Formula  Space group  System  Functional  Remark  Result
LiNbO₃  R3c  LiNbO₃ structure, under uniaxial compressive stress along [101̄0]  DFT (r2SCAN)  -  compressive true stress σ_true at 0.8% compressive strain 1.43 GPa; compressive true stress σ_true at 2% compressive strain 3.81 GPa; compressive true stress σ_true at 4% compressive strain 7.99 GPa; compressive true stress σ_true at 6% compressive strain 12.5 GPa; compressive true stress σ_true at 8% compressive strain 17.4 GPa; compressive true stress σ_true at 10% compressive strain 22.4 GPa
a-Si₃N₄ with 4.3 NH₂/nm² and 4.3 NH/nm²  -  reaction [CH3O3S]* + Hf(NMe2)4 → NMe2* + [CH3O3S]Hf(NMe2)3 (Hf(NMe2)4 = tetrakis(dimethylamido)hafnium) at a full inhibitor layer of methanesulfonic acid (bound by MeSO3H + NH2* → CH3SO3* + NH3; 3.4 per nm²), less one molecule per cell,, 1.16 nm² supercell  r2SCAN+rVV10  an unconfirmed saddle; one patch of a glass that a learned potential made; the slab has a lower form  d_TS(Hf–O), reacting atoms 3.83 angstrom; d_TS(N–Si), reacting atoms 1.90 angstrom; d_TS(Hf–N), reacting atoms 2.69 angstrom; d_TS(O–Si), reacting atoms 2.21 angstrom
a-SiO₂ slab with 4.1 surface OH per nm²  -  reaction O-H* + CoCp2 → O-Co(C5H5)* + CpH (CoCp2 = bis(cyclopentadienyl)cobalt) at a full inhibitor layer of (dimethylamino)trimethylsilane (bound by SiMe3(NMe2) + H* → SiC3H9* + C2H7N; 2.8 per nm²), less one molecule per cell,, lateral cell area 1.45 nm², under 10 Pa of gas  transition-state theory on r2SCAN+rVV10  not checked against measurements; one patch of a glass that a learned potential made; the slab has a lower form; with estimated vibrations  Arrhenius activation energy of the surface reaction starting from the adsorbed state at 250 °C 1.42 eV; log10(ν / s⁻¹) of the reaction out of the adsorbed state at 250 °C 10.8; log k (base 10, k in s⁻¹) for the surface reaction from the adsorbed state at 250 °C -2.9; log10 of the back-reaction rate constant in s⁻¹ at 250 °C 7.1; k_B T² d ln k_des/dT for the gaseous product at 250 °C 0.91 eV; log10(A_des / s⁻¹) for the gaseous product at 250 °C 18.7
In₂O₃ (amorphous)  -  O atom (of a hydroxyl; neighbours In at 2.19 Å (which has 5 O), In at 2.34 Å (6 O), In at 2.37 Å (6 O); H at 0.992 Å; 0.99 Å from the defect) at interstitial H (charge -1; as a hydroxyl; nearest metals In at 2.6 Å, In at 2.7 Å, In at 3.0 Å, In at 3.2 Å and In at 3.2 Å)  DFT (r2SCAN)  such values missed their lab check; a learned potential made the glass; it may ionize in a larger cell; metals trap two of the electrons, and in HSE06 such forms are almost never as stable as charge +1; includes a lasting rearrangement of the glass; the sign means little, as η is near 1  C_Q(¹⁷O) -4.65 MHz; asymmetry parameter η of the electric field gradient tensor 0.98
polar orthorhombic (Pca21) HfO2 with Ti on 6.25% of the cation sites  -  stress-free, one quasi-random Hf30Ti2O64 cell  r2SCAN+rVV10  -  mean net Bader charge of Ti 2.36 e; mean net Bader charge of Hf 2.73 e; mean net Bader charge of O -1.35 e
gas-phase dissociation Si(NEtMe)(OMe)2⁺ → Si(OMe)2⁺ + NEtMe  -  -  ωB97M-V//ωB97X-D3(BJ)  not checked against measurements  0 K dissociation energy 4.89 eV
a 3-atom Ru cluster on monolayer WSe2  -  lowest form found, unreacted with the surface  r2SCAN+rVV10  this method missed its lab check  energy gain per atom on clustering of isolated adatoms (positive if clustering is favourable) 0.84 eV; excess energy per atom relative to the bulk metal 3.67 eV; average binding energy per atom of the supported cluster, free-atom reference (positive = bound) 3.00 eV
In-Ga-Zn oxide (amorphous, 1:2:1 metal atomic ratio)  -  O atom (neighbours Ga at 1.86 Å (which has 5 O), In at 2.08 Å (5 O), In at 2.08 Å (5 O)), pristine structure from quench run 2, 1 eV line broadening, absolute energy scale set by the measured peak of ZnO  r2SCAN with half a core hole  such values missed their lab check; a learned potential made the glass  onset energy of the oxygen K-edge NEXAFS spectrum at the 0.25 Mb level 530.89 eV; E_centroid (O K-edge XAS, 528–548 eV) 538.97 eV; O K-edge XAS peak position (1st of 4 peaks) 532.2 eV; hν at the 2nd of 4 O K-edge absorption maxima 537.9 eV; O K-edge photoabsorption peak location (no. 3 of 4) 539.5 eV; 4th peak energy in O K-XANES (of 4 peaks) 545.8 eV
fluorinated α-Al2O3(1-102), with 8.2 terminal F and 8.2 bridging F per nm²  -  etch step *AlF3 + HF(g) → *AlF3-F + H (on 1 O) (HF splitting its H-F bond), 1.22 nm² surface cell  r2SCAN+rVV10  the surface is metastable, as it has a lower form  ZPE correction to the reactant adsorption energy 0.07 eV
InGaZnO₄ (amorphous)  -  O atom (bonded to 3 Ga; 2.84 Å from the defect) at interstitial H (charge -1; as H on metal; nearest metals In at 1.9 Å, In at 1.9 Å, Ga at 2.8 Å, Ga at 2.8 Å and Zn at 3.2 Å)  HSE06 on r2SCAN geometries  such values missed their lab check; a learned potential made the glass; usually not the lowest form at this charge; includes a lasting rearrangement of the glass  C_Q(¹⁷O) 6.54 MHz
cleavage of adsorbed SiClF₂ into adsorbed SiClF and one F adatom on the Si-terminated (021) face of TiSi₂ in the C49 structure (lattice constants ordered a < c < b)  -  -  RPBE//rev-vdW-DF2  -  forward activation barrier from the adsorbed reactant 0.78 eV
Mo interstitial in hydrogenated amorphous silicon carbonitride (a-SiCN:H, 39 at.% H)  -  q = +2 e, Fermi level in mid-gap, arithmetic mean over the global-minimum sites of the cells  DFT (r2SCAN)  not checked against measurements; the glass is a bond-switching model; the glass settled further in some cells  dissolution energy relative to bulk Mo 5.26 eV; formation energy with μ_Mo set to the energy of an isolated Mo atom -0.36 eV
Si(111), with one H on each top Si atom, after replacing 2.6 H per nm² by Cl  -  1.15 nm² cell  rev-vdW-DF2//r2SCAN+rVV10  r2SCAN+rVV10 missed its lab check on level shifts  vacuum level offset between the modified and unmodified surfaces (modified minus unmodified), referenced to the bulk-like region of the slab 0.54 eV
clean AlN(101̄0) surface  -  reaction AlCl3(g) → AlCl2* + Cl* (dissociative adsorption; AlCl2 goes to the N atom and Cl to the Al atom) at two bonded surface atoms (bare Al and bare N), 1.23 nm² surface cell  HSE06-D3(BJ)//r2SCAN+rVV10  r2SCAN+rVV10 missed its lab check on barriers  transition-state energy relative to the adsorbed state 0.26 eV; ΔE‡ measured from the infinitely separated reactants -4.39 eV; reverse barrier height E_b,rev 0.35 eV
Ta(110) with 3.3 Cl per nm² on its terrace  -  etch step *TaCl + *Cl → TaCl2(g) (the Ta is an adatom, and takes Cl from the terrace), 1.23 nm² cell  r2SCAN+rVV10  not checked against measurements  activation energy barrier 0.38 eV; barrier for the reverse step, starting from the adsorbed products 0.49 eV
(2×1)-O/Mo(110) with 1/2 ML of O at 3-fold sites  -  (dimethylamino)trimethylsilane adsorbed, 1.12 nm² supercell  RPBE//r2SCAN+rVV10  not checked against measurements  molecular E_ads, negative for exothermic adsorption 0.86 eV